Computed values

r2SCAN, for the best-conducting or the mean polarisation predicts that hexagonal Cu3Ni2Ba (P6/mmm) (remark: above a zero of ε1 at 0.61 eV that is too damped to count) has an energy of the lowest plasmon for the best-conducting or the mean polarisation of 10.12 eV.